DFT results

## C4H7N3S2 (P2_1/c)
SevenNet-0+D3(BJ) (machine-learned potential) results
remark: doubtful: it relaxed to a cell whose proportions differ from the given one's by over 8%
lowest Γ-point phonon frequency excluding acoustic modes (imaginary reported as negative): 24.45 cm⁻¹